Computed values

- Ti4Pt4GeSi3 in R3m, rhombohedral, neutral vacant Ti site (site 4 of 4), 36-atom host supercell: r2SCAN meta-GGA average outward relaxation of the first-neighbor shell around the defect -0.062 Å, maximum atomic displacement in the host lattice 0.089 Å
- Ag8Ge, slab model of the (100) surface, around 9 angstroms thick, outermost silver swapped out for gold: DFT-LDA (remark: doubtful) DOS near EF (about ±0.2 eV) 0.235 states/eV per atom
- CrPd5P in P4/mmm, tetragonal, neutral P-on-Cr antisite, pure-element reservoirs, 28-atom supercell: r2SCAN+rVV10 formation energy E_f 0.14 eV
- Ir3RuO8 in R-3, rhombohedral: r2SCAN meta-GGA D_calc 11.46 g cm⁻³, mean nearest-neighbor separation 1.992 Å, lattice parameter a 6.911 Å, length of lattice vector c 8.466 Å, Ru–neighbour distance averaged over the 6 closest atoms 1.985 Å, Ir–neighbour distance averaged over the 6 closest atoms 2.005 Å
- BaTiRhP2 in I-4m2, (100) surface, 3.9 Å film: GGA-PBEsol E_surf 1.31 J/m^2
- TiCuAl in I4mm, tetragonal, neutral vacant Cu site, pure-element reservoirs, 27-atom supercell: DFT-LDA (remark: doubtful: it includes the strain energy of another functional's geometry) formation energy E_f 1.32 eV
- Cs2Na2MgCd3Sb4 in Cm, monoclinic: r2SCAN meta-GGA mean atomic volume 33.0 Å3/atom
- Ti4Co7Ge6 in Im-3m, Mn substituting for Ti, 1 in 8: GGA-PBEsol DOS near EF (about ±0.4 eV) 0.664 states/eV per atom, DOS spin polarization near EF 4.01 %, net spin magnetization integrated over the cell 4.368 μ_B, maximum local spin moment 3.473 μ_B
- MnPtCu2 in I-4m2, tetragonal: GGA-PBEsol DOS near EF (about ±0.4 eV) 0.341 states/eV per atom, maximum local spin moment 3.566 μ_B
- Pt2Si3 in P63/mmc, hexagonal, Co incorporated on the Si sublattice (4-fold site), 1 out of 18: GGA-PBEsol DOS near EF (about ±0.4 eV) 0.358 states/eV per atom
- YbGa2Al2 in I4/mmm, tetragonal, (100) surface, thickness t = 6.2 Å: r2SCAN meta-GGA work function 4.33 eV
- Mo2PtPd6 in C2/m, monoclinic: PET-OMat-S (machine-learned potential) formation energy from the elements -0.14 eV/atom
- TlCuMnSe2 in I-4m2, tetragonal, neutral vacant Se site, 25-atom host supercell: r2SCAN meta-GGA (remark: not the ground state) net spin magnetization integrated over the cell 25 μ_B, maximum local spin moment 4.456 μ_B
- TaMoIr2Co4 in Amm2, orthorhombic: r2SCAN meta-GGA DOS near EF (about ±0.4 eV) 0.624 states/eV per atom, DOS spin polarization near EF -23.17 %, maximum local spin moment 1.240 μ_B
- VNi2Al in Fm-3m, cubic, Sn incorporated on the Al sublattice, 1 out of 8: r2SCAN meta-GGA DOS near EF (about ±0.4 eV) 0.899 states/eV per atom
- Al2B3As3Sb2 in C2, monoclinic: GGA-PBEsol (remark: doubtful: it relaxed to a cell whose proportions differ from the given one's by over 8%) DOS near EF (about ±0.4 eV) 0.169 states/eV per atom
- MnFeNi2 in P4/mmm, tetragonal, Co incorporated on the Ni sublattice, 1 out of 16: r2SCAN meta-GGA DOS near EF (about ±0.4 eV) 0.680 states/eV per atom, DOS spin polarization near EF -4.25 %, net spin magnetization integrated over the cell 0.674 μ_B, maximum local spin moment 3.415 μ_B
- purple plague (AuAl2), (311) surface, thickness t = 9.1 Å: HSE06 hybrid DFT (remark: doubtful: it includes the strain energy of another functional's geometry) E_surf 1.63 J/m^2
- CuNi3V4O14 in P1: AM05 (remark: doubtful: it includes the strain energy of another functional's geometry) formation energy from the elements -1.75 eV/atom
- BiIn3Se6 in P21/m: GGA-PBEsol bulk modulus B 25 GPa
- ZrMn6AlInSn4 in P-6m2, hexagonal: r2SCAN meta-GGA formation energy from the elements -0.18 eV/atom
- GdCo2B2C in I4/mmm, tetragonal, (100) surface, thickness t = 3.5 Å: GGA-PBEsol magnetic moment per atom 1.13 μB/atom
- Sc3SiS2 in Immm, orthorhombic, neutral H interstitial defect, 30-atom host supercell: GGA-PBEsol DOS near EF (about ±0.4 eV) 0.332 states/eV per atom
- ScCoBN in P4/nmm, tetragonal, (100) surface, thickness t = 8.2 Å: vdW-DF3-opt2 DOS near EF (about ±0.2 eV) 0.462 states/eV per atom
- Cu2ZnGaTe4 in I-42m, tetragonal, Fe incorporated on the Zn sublattice, 1 out of 4: r2SCAN meta-GGA DOS near EF (about ±0.4 eV) 0.421 states/eV per atom, DOS spin polarization near EF 5.96 %, net spin magnetization integrated over the cell 3.655 μ_B, maximum local spin moment 3.507 μ_B
- ZnSc2SnN4 in Pm: GGA-PBEsol effective mass of electrons 0.18 m0
- thortveitite-type cobalt pyrophosphate: HSE06 hybrid DFT magnetic moment per atom 0.55 μB/atom
- Gd2AgZn in P4/mmm, tetragonal: PBEsol+U+SOC magnetic moment per atom 3.71 μB/atom
- HfZr2B6 in P6/mmm, Ti substituting for Zr, 1 in 12: GGA-PBEsol substitution energy 0.23 eV
- Zr8C4O3 in C2/m, monoclinic, neutral H interstitial defect, 30-atom host supercell: GAM DOS near EF (about ±0.4 eV) 0.347 states/eV per atom
- scheelite strontium tungstate, Lu incorporated on the Sr sublattice, 25% Lu-doped: MS-PBEl (remark: doubtful: differences from other cells or methods may come from unequal k-meshes, smearings or other settings) maximum local spin moment 0.545 μ_B
- 2H-molybdenum diselenide, Rh incorporated on the Mo sublattice, 1 out of 8: PBEsol+SOC (remark: doubtful: the moment doesn't fit the electron count, so bands are partly filled on this k-mesh) net spin magnetization integrated over the cell 1.516 μ_B, maximum local spin moment 0.459 μ_B, maximum absolute site-resolved orbital moment m_orb 0.035 μ_B